## CsCl-type MnV (211)
r2SCAN results
surface formation energy: 2.45 J m⁻²